First-principles data

## RbHS (space group P21/m), (010) surface, 5.0 Å film
HSE06 results
calculated lowest direct band-gap energy E_dir: 4.001 eV

## Ca2Mg3Y (space group P4/mmm), (110) surface, 5.4 Å film
r2SCAN+D3(BJ) results
work function Φ: 3.22 eV

## monoclinic SnGe2STe2 (space group Pm, monoclinic), In replacing Sn (next to 3 S and 3 Te), 1 out of 4
r2SCAN results
lattice parameter a: 7.589 angstrom
lattice parameter b: 4.098 angstrom
lattice parameter c: 10.79 angstrom
average distance from the dopant site to its 6 nearest neighbors: 3.183 angstrom
ΔV/V (per-atom volumes): -2.074 %

## monoclinic IrAgBi2O8 (space group P2/m, monoclinic)
r2SCAN results
lattice parameter a: 4.751 angstrom
lattice parameter b: 6.967 angstrom
lattice parameter c: 4.792 angstrom

## Sc2S2BrI (space group Pmm2), sheet, 1 layer
HSE06+D3 results
calculated lowest direct band-gap energy E_dir: 2.939 eV
mh* (harmonic average over directions): 0.359 m₀

## tetragonal PbB2Se4 (space group I422, tetragonal), (100) facet, 7.4 Å slab
TASK results
electron affinity (EA): 3.23 eV

## hexagonal YbCuBi (space group P63mc, hexagonal)
rev-vdW-DF2 results
remark: doubtful: it includes the strain energy of another functional's geometry
formation enthalpy: -0.61 eV atom⁻¹

## SeS (space group P212121)
r2SCAN+D3(BJ) results
lattice parameter a: 6.803 angstrom
lattice parameter b: 7.367 angstrom
lattice parameter c: 8.440 angstrom

## hexagonal Ru3Ni3GeSi2 (space group P-62m, hexagonal)
PET-OMat-S (machine-learned potential) results
arithmetic mean of the Voigt and Reuss shear moduli: 83.18 GPa
Young's modulus (Voigt–Reuss–Hill average): 222.0 GPa
elastic stiffness constant C11: 322.1 GPa
elastic stiffness constant C12: 173.2 GPa
elastic stiffness constant C13: 172.0 GPa
elastic stiffness constant C33: 333.5 GPa

## Pd2AgCuIn (space group R3m)
r2SCAN results
lattice parameter a: 2.925 angstrom
lattice parameter c: 32.67 angstrom

## PtN2 (space group Pa-3)
HSE06 results
calculated largest gap near EF: 2.455 eV
calculated energy gap between occupied and unoccupied states: 2.455 eV

## hexagonal Ti2Cu3Al (space group P63/mmc, hexagonal), (10-10) facet, 8.5 Å slab
r2SCAN results
total magnetic moment per atom: 0.49 μB/atom